First-principles data

crystal  symmetry  theory  magnetization M [Bohr magnetons per atom]  expt.
MgZnTe2  I-42d  r2SCAN+rVV10  0.00  -
YRhIn5  P4/mmm  r²SCAN  0.00  -
Zr6CuPb2  No. 189  r²SCAN  0.00  -
L12 ScRh3  -  r²SCAN  0.00  -
AgGa3As2Te2  No. 115  r2SCAN+rVV10  0.00  -
InGa3Se4  No. 186  r²SCAN  0.00  -
Pd5B3  No. 140  r²SCAN  0.00  -
Li3LuI6  No. 5  r²SCAN  0.00  -
Cd3MnTe4  No. 25  HSE  0.00  -
Zr6Nb2O17  No. 5  r2SCANh  0.00  -
3R-NbSe2  -  rev-vdW-DF2  0.00  -
Cs3NaS2  No. 72  r2SCAN+rVV10  0.00  -
LiNi4Si  No. 65  r²SCAN  0.00  -
Sr2La2O5  No. 63  r2SCAN+rVV10  0.00  -
Ba2CaUO6  P21/c  r²SCAN  0.00  -
Hf2Al4C5  No. 166  r²SCAN  0.00  -
Fe4Ti2O9  No. 9  r2SCAN+U  0.00  -
GaS  No. 166  HSE06+D3  0.00  -
orthorhombic BiFeO3  -  r²SCAN  0.00  BiFeO3 (perovskite): saturation moment per atom 0.01 μB (in a saturating field, 5 K, weak ferromagnetism of canted antiferromagnet, epitaxial film, SQUID magnetometry)
Sb2Se2S  No. 166  r2SCAN+D4  0.00  -
delta-Ni3Sb  -  r²SCAN  0.00  -
Sc8N5  No. 166  r²SCAN  0.00  -
Na2FeF5  No. 15  r2SCAN+U  0.00  -
Mn4FeAl5  P4/mmm  r²SCAN  0.00  -